Simulation summary

* otherwise clean silicon (001)-(2×1) surface, reaction GeH2C4H9* → GeH2* + H* + CH2C(CH3)2(g) (β-hydride elimination; the group's β H atom goes to a surface Si atom that is three or more bonds from its site) at the two atoms of one dimer (Si-GeH2C4H9 and Si-H), A = 2.36 nm² per surface cell: RPBE//r²SCAN+rVV10 (remark: not checked against measurements; a lower path may exist; the saddle covers only part of the step) E$_{a}$, largest rise from a local minimum to a saddle point 1.17 eV
* (10$\bar{1}$0) α-quartz SiO$_{2}$ bearing 7.6 vicinal OH groups per nm², etch step (*O)2SiF2 + Cl2(g) → (*O)SiClF2 + *OCl (Cl2 breaking the Si-O back bond; once the site has reacted with 1 HF), simulation cell of 1.31 nm²: HSE06-D3(BJ)//r²SCAN+rVV10 with a CCSD(T) cluster correction (remark: r2SCAN+rVV10 missed its lab check on barriers; a lower path may exist) energy barrier from the adsorbed reactants to the transition state 3.73 eV, transition-state energy relative to the separated reactants 3.40 eV, E$_{a}$,rev 1.16 eV, effective barrier (largest energy rise from an earlier to a later state along the pathway) 3.73 eV
* otherwise H-covered Si(001)-2×1, with its top layer of Ge, reaction Ga(C2H5)2* → GaH(C2H5)* + C2H4(g) (β-hydride elimination; the group's β H atom goes to the Ga atom that bore the alkyl) at the two atoms of one dimer (Ge-Ga(C2H5)2 and Ge-H), in-plane supercell area of 2.36 nm²: rev-vdW-DF2//r²SCAN+rVV10 (remark: not checked against measurements) energy barrier 1.27 eV, E$_{a}$,rev (from adsorbed products) 0.44 eV, overall activation energy (maximum energy increase from any state to any later state, including desorption) 1.35 eV
* clean tantalum (110) surface, reaction Mo(CO)6 → Mo(CO)5* + CO* (dissociative adsorption), A = 1.23 nm² per surface cell: r²SCAN+rVV10 (remark: this method missed its lab check on barriers; a higher saddle may lie on the way; the saddle covers only a later part of the step; the saddle may be that of another motion) activation barrier from the adsorbed state 2.16 eV, transition-state energy relative to the separated reactants -8.22 eV
* α-AlF3(01-12) at its sixfold site, ligand transfer F* + SnCl4 → Cl* + SnFCl3, which hands Cl to a top Al atom (originally bonded to 6 F), 1.92 nm² cell: r²SCAN+rVV10 (remark: this method missed its lab check on barriers; a higher saddle may lie on the way; a lower path may exist; the saddle may be that of another motion) intrinsic activation energy (relative to the adsorbed reactant) 1.34 eV, transition-state energy relative to the separated reactants -0.15 eV, E$_{a}$,rev (from the adsorbed products) 1.22 eV, overall energy barrier, desorption included (largest energy rise from any state to any later state) 2.17 eV
* H$_{12}$Si$_{108}$ model of a-Si:H with 10% H, reaction Si-H + CH3OH → Si-OCH3 + H2 of one molecule with one Si-H bond, via the lowest-energy TS located among the bonds studied: rev-vdW-DF2 on r²SCAN+rVV10 geometries (remark: barely checked against measurements; a learned potential made the glass; probably about 0.2 eV too low, to judge by coupled cluster on molecules) barrier to reaction from the molecule's energetically most favourable state beside the bond 1.26 eV
* otherwise clean germanium (001)-(2×1) surface, reaction SiHCl2* → SiCl2* + H* (decomposition of an adsorbed fragment; the group's H moves to a surface Ge atom that is bonded to its site, and its Si atom bonds to a surface Ge atom that is bonded to its site) at neighbouring atoms of two dimers in one row (Ge-SiHCl2 and Ge-H), A = 2.56 nm² per surface cell: RPBE//r²SCAN+rVV10 (remark: r2SCAN+rVV10 missed its lab check on barriers; the reference surface relaxed to a lower form) energy barrier 0.87 eV, E$_{a}$,rev 0.55 eV
* AlN(10$\bar{1}$0) slab, otherwise clean, reaction Cl* + H* → HCl(g) (recombinative desorption) at two top atoms that face each other across a trough (Al-Cl and N-H), in-plane supercell area of 1.23 nm²: rev-vdW-DF2//r²SCAN+rVV10 (remark: r2SCAN+rVV10 missed its lab check on barriers; no saddle was found) energy barrier 3.08 eV
* otherwise clean c(4×4)α-reconstructed GaAs(001), reaction H2(g) + CH3* → H* + CH4(g) (exchange with a surface group; the molecule's H atom bonds to the surface group's C atom, and the rest of the molecule stays on the surface) at a surface Ga atom, one neighbouring As carries H, the dimer sits mid-block, 1.28 nm² cell: RPBE//r²SCAN+rVV10 (remark: not checked against measurements) activation barrier from the adsorbed state 1.80 eV, activation energy of the reverse reaction starting from the adsorbed products 1.37 eV, overall activation energy, largest rise from any state to a later one, with desorption included 1.84 eV
* hydroxylated monoclinic-phase ZrO$_{2}$($\bar{1}$11) at 4.5 bridging OH per nm², reaction O-H* + Zr(OtBu)4 → O-Zr(OtBu)3* + tBuOH (first ligand exchange), in-plane supercell area of 1.33 nm²: RPBE//r²SCAN+rVV10 (remark: r2SCAN+rVV10 missed its lab check on barriers) E$_{a}$ (from the adsorbed state) 0.63 eV, transition-state energy relative to the separated reactants 2.43 eV, E$_{a}$,rev (from adsorbed products) 0.02 eV
* amorphous phase of InGaZnO$_{4}$, reaction Zn-O + CH3OH → Zn-OCH3 + H-O of one molecule with one Zn-O bond, via the lowest-energy TS located among the bonds studied: rev-vdW-DF2 on r²SCAN+rVV10 geometries (remark: barely checked against measurements; a learned potential made the glass; probably about 0.2 eV too low, to judge by coupled cluster on molecules; the search is unsure in glasses with a metal; the molecule may have easier ways to react; a higher saddle may lie on the way; includes the molecule's move from another atom, where it may react more easily) barrier to reaction from the molecule's energetically most favourable state beside the bond 0.02 eV
* β-Si3N4(0001) with 6.0 NH2 and 6.0 NH per nm², reaction N-H* + AlMeCl2 → N-AlCl2* + CH4 (first ligand exchange), 1.50 nm² cell: HSE06-D3(BJ)//r²SCAN+rVV10 with a ωB97M-V cluster correction (remark: r2SCAN+rVV10 missed its lab check on barriers) E$_{a}$ (from the adsorbed state) 1.81 eV, transition-state energy relative to the separated reactants -0.37 eV, E$_{a}$,rev (from adsorbed products) 1.23 eV
* amorphous phase of ZrSiO$_{4}$, reaction Si-O + H2 → Si-H + H-O of one molecule with one Si-O bond, via the lowest-energy TS located among the bonds studied: rev-vdW-DF2 on r²SCAN+rVV10 geometries (remark: barely checked against measurements; a learned potential made the glass; probably about 0.2 eV too low, to judge by coupled cluster on molecules; the search is unsure in glasses with a metal; the attacked bond doesn't fully break) barrier to reaction from the molecule's energetically most favourable state beside the bond 1.35 eV
* bare θ-TaN(0001), Ta-terminated, etch step CH3Cl(g) → CH3 (on 3 Ta) + Cl (on 3 Ta) (CH3Cl breaking its C-Cl bond), surface area of 0.89 nm² per cell: rev-vdW-DF2//r²SCAN+rVV10 (remark: not checked against measurements; its electronic state is in doubt; the surface is metastable, as it has a lower form) intrinsic activation energy (relative to the adsorbed reactant) 0.02 eV, transition-state energy relative to the separated reactants -0.93 eV, reverse reaction barrier 3.25 eV
* GaN(10-10), with one NH2 on each top Ga and one H on each top N, etch step *Ga + *NH + HF(g) + HF(g) → *Ga-F + *NH-H + HF(g) (HF splitting its H-F bond over Ga and NH, with a second HF as the proton's relay), 0.99 nm² cell: r²SCAN+rVV10 (remark: not checked against measurements; a higher saddle may lie on the way; other bonds change too; the products lie above the transition state; the saddle covers only a later part of the step; the saddle may be that of another motion) energy barrier measured from the path's initial state 0.04 eV, transition-state energy relative to the separated reactants -2.07 eV, overall activation energy (maximum energy rise from any state to any later state, desorption included) 1.76 eV
* 4H-SiC(000$\bar{1}$) slab whose top-layer C atoms are each capped with a single H, etch step H(g) → H (on the site's own C), with the surface's Si-C (the named bond) parted, which frees CH4 (the first reaction of H• near the C-Si back bond of (*Si)CH3; once the site has reacted with 2 H2), simulation cell of 0.98 nm²: r²SCAN+rVV10 (remark: this method missed its lab check on barriers; another bond may react more easily; on the hexagonally stacked one of this polytype's two terraces; semilocal DFT tends to lower or remove radicals' barriers) energy barrier from the adsorbed reactants to the transition state 0.25 eV, transition-state energy relative to the separated reactants 0.16 eV, E$_{a}$,rev 2.93 eV, effective barrier (largest energy rise from an earlier to a later state along the pathway) 0.25 eV
* hydroxylated α-Al$_{2}$O$_{3}$(0001) with 5.1 terminal and 5.1 bridging OH per nm², reaction O-H* + ZnEt2 → O-ZnEt* + C2H6 (first ligand exchange), in-plane supercell area of 1.37 nm²: RPBE//r²SCAN+rVV10 (remark: r2SCAN+rVV10 missed its lab check on barriers) E$_{a}$ (from the adsorbed state) 1.01 eV, transition-state energy relative to the separated reactants 1.55 eV, E$_{a}$,rev (from adsorbed products) 2.57 eV, overall activation energy (maximum energy increase from any state to any later state, including desorption) 1.55 eV
* bare Al(111), etch step CH3F(g) → CH3 (on 1 Al) + F (on 1 Al) (CH3F breaking its C-F bond), 1.10 nm² cell: r²SCAN+rVV10 (remark: not checked against measurements) intrinsic activation energy (relative to the adsorbed reactant) 0.61 eV, transition-state energy relative to the separated reactants 0.41 eV, reverse reaction barrier 2.47 eV, overall activation energy, taken as the largest climb from any state to a later one 0.61 eV
* bare wurtzite ZnO(10-10), reaction NH3 → NH2* + H* (dissociative adsorption), 1.34 nm² cell: RPBE//r²SCAN+rVV10 (remark: r2SCAN+rVV10 missed its lab check on barriers) E$_{a}$ (from the adsorbed state) 0.85 eV, transition-state energy relative to the separated reactants -0.09 eV, E$_{a}$,rev 0.11 eV
* amorphous SiO2 with one OH group to six Si (modelled as Si36O75H6), reaction Si-O + CH3OH → Si-OCH3 + H-O of one molecule with one Si-O bond, at one 1.63 Å bond picked for a low transition state, with the attacked Si bonded to 4 O, and the leaving O to 2 Si at an angle of 136° to the bond: rev-vdW-DF2 on r²SCAN+rVV10 geometries (remark: barely checked against measurements; the glass is a bond-switching model; other bonds change too; probably about 0.2 eV too low, to judge by coupled cluster on molecules) barrier to reaction from the molecule's energetically most favourable state beside the bond 0.63 eV
* amorphous Nb2O5, reaction Nb-O + H2S → Nb-SH + H-O of one molecule with one Nb-O bond, at one 3.39 Å bond picked for a low transition state, with the attacked Nb bonded to 5 O, and the leaving O to 2 Nb at angles of 113° and 134° to the bond: r²SCAN+rVV10 (remark: barely checked against measurements; a learned potential made the glass; other bonds change too; probably about 0.2 eV too low, to judge by coupled cluster on molecules; the search is unsure in glasses with a metal; the attacked bond doesn't fully break; a higher saddle may lie on the way) barrier to reaction from the molecule's energetically most favourable state beside the bond 0.23 eV
* MgF2(110), ligand transfer F* + HCOOH → HCOO* + HF, which hands HCOO to a top Mg atom (originally bonded to 5 F), 1.58 nm² cell: rev-vdW-DF2//r²SCAN+rVV10 (remark: r2SCAN+rVV10 missed its lab check on barriers; a lower path may exist) intrinsic activation energy (relative to the adsorbed reactant) 1.22 eV, transition-state energy relative to the separated reactants -0.18 eV, E$_{a}$,rev (from the adsorbed products) 1.23 eV, overall energy barrier, desorption included (largest energy rise from any state to any later state) 1.22 eV
* ($\bar{1}$11) surface of monoclinic HfO$_{2}$, hydroxylated with 2.3 terminal and 2.3 bridging OH per nm², reaction O-H* + SiH3Cl → O-SiH3* + HCl (first ligand exchange), in-plane supercell area of 1.31 nm²: rev-vdW-DF2//r²SCAN+rVV10 (remark: r2SCAN+rVV10 missed its lab check on barriers; a higher saddle may lie on the way; a lower path may exist; other bonds change too) E$_{a}$ (from the adsorbed state) 1.26 eV, transition-state energy relative to the separated reactants 0.07 eV, reverse barrier from an intermediate 1.72 eV, overall activation energy (maximum energy increase from any state to any later state, including desorption) 1.50 eV
* bare rutile SnO2(110), etch step PF3(g) → F (on 1 Sn) + PF2 (on 1 O and 1 Sn) (PF3 breaking its P-F bond), 1.29 nm² cell: r²SCAN+rVV10 (remark: not checked against measurements; sensitive to the slab's thickness) energy barrier from the adsorbed reactants to the transition state 0.33 eV, transition-state energy relative to the separated reactants -0.45 eV, E$_{a}$,rev 1.61 eV, effective barrier (largest energy rise from an earlier to a later state along the pathway) 0.33 eV